First-principles data

YCuAsP (P4/nmm), (100) surface, 5.7 Å film; GGA-PBEsol; E$_{surf}$ 1.53 J m⁻²
Re$_{2}$C (P6$_{3}$/mmc), Ag-on-Re substitution, site fraction 1/16; GGA-PBEsol; lattice parameter along the a axis 2.845 angstrom; lattice constant c 9.880 angstrom; mean dopant–neighbour distance over the 3 closest atoms 2.292 angstrom; volume change per atom 0.912 %
InP, (110) film, about 10 Å thick, with N for the outermost P; HSE06@PBE; calculated E$_{g}$ 0.18 eV
KZnBi (P4/nmm), (100) surface plane, 4.7 Å thick; HSE06+D3(BJ); E$_{vac}$ − E$_{VBM}$ 3.01 eV
GeSiN$_{2}$O (P2$_{1}$), B-on-Si substitution, site fraction 1/6; GGA-PBEsol; net magnetic moment of the simulation cell (spin only) 1 μ_B; largest local spin magnetic moment μ$_{spin}$ 0.218 μ_B
cubic Cs$_{2}$ZrI$_{6}$; MACE-MPA-0 (machine-learned potential); V/N 48.4 A^3/atom
TaVC$_{2}$ (P4/mmm); GGA-PBEsol; DOS near E$_{F}$ (about ±0.4 eV) 0.498 states/eV per atom
pyrite CuS$_{2}$, neutral S interstitial, sulfur-rich, 24 atoms/cell; GGA-PBE; formation energy 2.64 eV